At the LC-ωPBE-D3(BJ)/SMD//B3LYP-D4 level, the aqueous cleavage of the Ge-Ge bond of Ge(OGeH3)(GeH3)2-GeH3 (a cluster model of germanium under its native oxide) by water (associative route in pure H₂O, 3 explicit waters in addition to the reactants) (remark: this method missed its lab check; the change with temperature is unreliable; ωB97M-V's barriers for Ge and SiGe are far above those from measured etch rates) shows a common logarithm of the transition-state theory (TST) rate per bond per second in pure water at 80 °C of -11.7 and a common logarithm of the transition-state theory (TST) rate per bond per second in pure water at 160 °C of -8.8.
According to DFT (r2SCAN), a substitutional carbon impurity at the aluminum site complexed with a substitutional carbon impurity at the aluminum site in corundum (Al2O3) (charge -2, Ci symmetry, local vibrational mode: the 5th highest of 5) (remark: its lab check passed, but had no case like this) has a harmonic isotopic shift Δν of the doubly labelled ¹³C₂ defect relative to the ¹²C₂ defect of -10.6 cm⁻¹.
According to DFT (LDA), the 8-formula-unit perovskite SrTiO3 cell containing 1 In and 1 Nb in place of Ti atoms (lowest-energy configuration found, zero stress, space group P1, pseudocubic axes a ≤ b ≤ c, single-domain response at 0 K and constant strain) (remark: the same calculation in r2SCAN+rVV10 missed its lab check; a very soft mode makes the permittivity uncertain along one axis; functionals disagree over twofold along one direction; the cell is polar, so this may be a frozen ferroelectric's response; omits the quantum motion that keeps real SrTiO3 non-polar) has an average total (electronic + ionic) dielectric constant of 540, an a-axis static dielectric constant of 82.7, an εb(0) of 700 and a static dielectric constant along c of 830.
At the LAK ΔSCF on r²SCAN geometries level, an O atom (of a hydroxyl; neighbours Ga at 2.15 Å (which has 5 O), In at 2.16 Å (5 O), In at 2.35 Å (6 O); H at 0.979 Å; 0.98 Å from the defect) at interstitial H (charge +1; as a hydroxyl; nearest metals Ga at 2.5 Å, In at 2.6 Å, In at 2.9 Å, Ga at 3.1 Å and Ga at 3.2 Å) in indium gallium oxide (amorphous, 1 In per 1 Ga) (remark: a learned potential made the glass; without the cell's charged background, about 0.2 eV higher per unit of positive charge) shows an O 1s core-level binding energy shift relative to the O average in the defect-free film of 1.46 eV.
According to DD-r²SCAN, a substitutional nitrogen impurity at the oxygen site in zircon-type ZrSiO4 (total magnetic moment 2 μB for q = +3 and 1 μB for q = +2, metastable configuration at q = +2) (remark: one charge is never the lowest (negative U); the same atoms are lower as another defect) has a (3+/2+) thermodynamic transition level above the valence band edge of 2.42 eV and a (3+/2+) thermodynamic transition level below the conduction band edge of 5.26 eV.
According to ωB97X-D3(BJ), the reactant complex (RC) of the protolysis Ti(NH2)I3(g) + NH3(g) → Ti(NH2)2I2(g) + HI(g) (in the singlet electronic state) has a ΔS with respect to the free reactants at 298 K and 1 bar of -154.5 J/(mol K) and an overall charge on the first reactant's atoms by Hirshfeld (stockholder) partitioning of -0.21 e.
According to rev-vdW-DF2, an ordered monolayer of the alcohol C8H18O (R-OH → RO* + ½ H2, R = octyl) on bare Ir(111) (remark: not checked against measurements; a thicker slab probably binds a little more strongly; a small difference, which magnifies errors) has a reaction energy per additional molecule as coverage goes from 3.93 to 4.49 nm⁻² (negative if favourable) of -0.1 eV and a reaction energy per additional molecule as coverage goes from 4.49 to 5.24 nm⁻² (negative if favourable) of -0.6 eV.
According to optB88-vdW//rev-vdW-DF2, the surface reaction CH3CH(CH3)OH_ads → CH3CH(CH3)O_ads + H_ads on Ru(0001) with 11.8 × 10¹⁴ cm⁻² of preadsorbed F (in-plane cell area 1.02 nm²) (remark: the same calculation in rev-vdW-DF2 missed its lab check on clean surfaces' barriers) has an Ea from the adsorbed reactant of 2.18 eV, a transition-state energy referenced to the vapour-phase reactant of 0.50 eV and a TS energy shift, covered minus clean surface, gas-referenced of 0.72 eV.
According to DFT (r2SCAN), Al3Sc (L12, Cu3Au structure type), Σ5 (310)[001] symmetric tilt GB, Ni on Al site (solute swapped for an Al atom 0.4 Å from the plane of the boundary, one per 1.06 nm² of boundary area) (remark: not checked against measurements) has an energy of the segregated solute minus that of the solute on a substitutional site in bulk Al3Sc of -0.71 eV.
According to r²SCAN with a full core hole, an O atom (neighbours Ga at 1.84 Å (which has 4 O), Ga at 2.06 Å (5 O), In at 2.08 Å (4 O)) in a-InGaZnO (In:Ga:Zn = 2:3:1) (no defects, quench #7, broadening = 1 eV, energy calibrated to expt. ZnO peak) (remark: not checked against measurements; a learned potential made the glass) has an oxygen K-edge photoabsorption cross section at peak 1 of 4 of 0.95 Mb, a σ_abs at O K-edge peak 2 of 4 of 0.93 Mb, a photoabsorption cross-section σ at the 3rd of 4 O K-edge peaks of 0.38 Mb and an O K-edge absorption cross section at the 4th of 4 peaks of 0.51 Mb.
At the r²SCAN+rVV10 level, a free-standing (101) film of 8 cation layers cut from polar orthorhombic (Pca21) ZrO2 (polar axis c, with 3 × (O replaced by NH) on each face per 37 Å² cell) (remark: not checked against measurements) shows a parent bulk phase energy with the monoclinic (P21/c) bulk set to zero of 34.8 meV per cation.
At the r²SCAN+rVV10 level, a gain peak (mostly the umbrella of CH3 bonded to Si) in the infrared difference spectrum (after less before, reacting groups only, field normal to the surface, 20 cm-1 line width) of the step O-H* + SiMe3(NMe2) → O-SiMe3* + HNMe2 on amorphous HfO2 with 6.7 OH per nm² (1.2 nm² cell) (remark: such values missed their lab check in r2SCAN+rVV10; one small patch, and a learned potential made the glass; the product may have lower forms) shows a harmonic vibrational wavenumber ν̃ of 1269 cm⁻¹.
At the r²SCAN-D4/SMD//B3LYP-D4 with no outer waters and a literature proton hydration energy level, the aqueous equilibrium [Co(C2H3N3)2(H2O)4]²⁺ ⇌ [Co(C2H2N3)(C2H3N3)(H2O)4]⁺ + H⁺ (ligand, in any protonation state: 1,2,4-triazole) (remark: the same calculation in ωB97M-V/SMD missed its lab check; the method's mean absolute error on like measurements is 4.0 log units) shows a pKa (25 °C) of 5.8.
According to DFT (PBEsol), the band of the antisymmetric deformation of CH3 bonded to Pt (mixed with the antisymmetric deformation of CH3 bonded to two Mo and Pt; 2 modes per cell) at the reacting site after the step Pt(MeCp)Me3 → Pt(MeCp)Me2* + Me* on pristine Mo(110) slab (in-plane cell area of 1.1 nm²) (remark: such values missed their lab check in r2SCAN+rVV10; other bonds also changed, which the equation doesn't show; the product may have lower forms) has an intensity-weighted ⟨ν̃_harm⟩ of 1378 cm⁻¹.
At the rev-vdW-DF2 with spin-orbit coupling level, the ZrSSe-on-SnSe2 bilayer, AbC BcA stacked, with the ZrSSe layer ordered Se-Zr-S upward (stacking written from the bottom layer up, anion sites capitalized, lattice mismatch fully accommodated by strain) (remark: not checked against measurements) shows a zone-center VBM energy with the top-side vacuum level set to zero of -5.776 eV, a wavefunction weight on layer 1 from the bottom at the valence band edge Ev of 94 %, a wavefunction weight on layer 2 from the bottom at the valence band edge Ev of 6 %, a conduction band minimum at M relative to the top vacuum level of -5.358 eV, a wavefunction weight on layer 1 from the bottom at the conduction band edge Ec of 45 % and a wavefunction weight on layer 2 from the bottom at the conduction band edge Ec of 55 %.
According to r²SCAN with half a core hole, an O atom (of a hydroxyl; neighbours Zn at 1.99 Å (which has 4 O), Zn at 2.09 Å (4 O), Zn at 2.10 Å (4 O); H at 0.968 Å; 0.97 Å from the defect) at interstitial H (charge +1; as a hydroxyl; nearest metals Zn at 2.4 Å, Zn at 2.6 Å, Zn at 2.6 Å, Zn at 3.0 Å and Ga at 3.0 Å) in gallium zinc oxide (amorphous, 1 Ga per 5 Zn) (1 eV broadening, energies calibrated against the measured ZnO peak) (remark: not checked against measurements; a learned potential made the glass) has an oxygen K-edge photoabsorption cross section at peak 1 of 2 of 1.33 Mb and a σ_abs at O K-edge peak 2 of 2 of 0.44 Mb.
At the PBEsol on HSE06 geometries level, an O vacancy with added 2 F (charge 0; 0.9 Å into the amorphous SiO2 from the interface at the Ga face (0001) of GaN; nearest its centre are F at 1.1 Å, F at 1.5 Å and Si at 2.0 Å) in a stack of GaN with SiO2 films on its polar faces (remark: atoms' shifts narrowly missed their lab check; one small model of the interface) shows a defect-induced initial-state Si 2p core-level shift for one atom 2.0 Å from the defect center of 0.64 eV, a defect-induced initial-state Ga 2p core-level shift for one atom 2.2 Å from the defect center of -0.91 eV, a defect-induced initial-state O 1s core-level shift for one atom 2.5 Å from the defect center of 0.22 eV, a defect-induced initial-state N 1s core-level shift for one atom 2.5 Å from the defect center of 0.41 eV, a defect-induced initial-state Ga 2p core-level shift for one atom 2.5 Å from the defect center of 0.28 eV and a defect-induced initial-state O 1s core-level shift for one atom 2.6 Å from the defect center of 0.32 eV.
At the LAK on r²SCAN geometries level, an O atom (bonded to 3 Ga; 3.93 Å from the defect) at an O vacancy (charge 0; the missing O was bonded to 2 Ga; nearest metals Ga at 1.4 Å, Ga at 1.6 Å, Ga at 2.7 Å, Ga at 3.6 Å and Ga at 3.6 Å) in glassy Ga2O3 (remark: such values missed their lab check; a learned potential made the glass) shows a ¹⁷O quadrupolar coupling constant C_Q of 4.78 MHz.
According to hybrid DFT (HSE06), Sn replacing Ga, plus added H, near the interface of an amorphous HfO2 layer on amorphous InGaZnO4 (1.2 Å into the a-InGaZnO4 from interface 1) (remark: one site in one model; includes a wider rearrangement of the stack; not checked against measurements) has a dissociation energy for release of a free H atom, defect charge q = 0 in both initial and final states of 3.93 eV.
According to HSE06-D3(BJ) on r²SCAN+rVV10 geometries, a bilayer of GaSe-type GaInS2 (S-In-Ga-S from the bottom) on SnSe2 in AbC CbbC stacking (stacking written from the bottom layer up, anion sites capitalized, lattice mismatch fully accommodated by strain) (remark: not checked against measurements) has a potential step (top vacuum minus bottom vacuum) of 367.4 mV.
According to HSE06 on r²SCAN geometries, an O atom (bonded to 1 In and 2 Ga at 1.83 to 2.11 Å) in a-InGaZnO (In:Ga:Zn = 3:2:1) (defect-free, melt-quenched sample 6) (remark: such values missed their lab check; a learned potential made the glass) has a ¹⁷O quadrupolar coupling constant C_Q of 5.13 MHz.
At the DFT (r2SCAN) level, an O atom (bonded to 1 In and 3 Zn; 3.36 Å from the defect) at interstitial H (charge +1; as a hydroxyl; nearest metals Zn at 2.3 Å, Zn at 2.5 Å, Zn at 2.5 Å, Zn at 2.5 Å and In at 2.6 Å) in indium zinc oxide (amorphous, 1 In per 3 Zn) (remark: not checked against measurements; a learned potential made the glass; without the cell's charged background, about 0.2 eV higher per unit of positive charge; with the core hole its sign may differ) shows an initial-state ΔBE(O 1s) vs. the O mean in the defect-free film of 0.13 eV and an O 1s BE shift (initial state only, same atom, defective minus pristine) of 0.34 eV.
At the B3LYP-D4/C-PCM level, aqueous H3PO4 + Si(NH2)2(OH)-NHSiH3 (nitride cluster model), fourth transition state of Si-N bond cleavage (3 further explicit waters, etchant at 1 mol/L, associative path; at this point: 3 H transfers) shows an internuclear distance of the scissile Si–N bond to the leaving group of 1.814 Å and an imaginary frequency (absolute value) of 651 cm⁻¹.
According to r²SCAN+rVV10, a free-standing (111) film of 10 cation layers cut from polar orthorhombic (Pca21) Hf0.5Zr0.5O2 (polar axis c, Hf and Zr in alternate planes, with 4 H2O taken up on each face and 1 × (H⁺ taken off on the positive face and H⁺ added on the negative face) per 45 Å² cell) (remark: not checked against measurements) has an average net cation charge from Bader analysis in cation layer 1, counted from the face with positive bound charge of 2.67 e, an average net cation charge from Bader analysis in cation layer 2, counted from the face with positive bound charge of 2.68 e, an average net cation charge from Bader analysis in cation layer 3, counted from the face with positive bound charge of 2.67 e, an average net cation charge from Bader analysis in cation layer 4, counted from the face with positive bound charge of 2.67 e, an average net cation charge from Bader analysis in cation layer 5, counted from the face with positive bound charge of 2.67 e and an average net cation charge from Bader analysis in cation layer 6, counted from the face with positive bound charge of 2.67 e.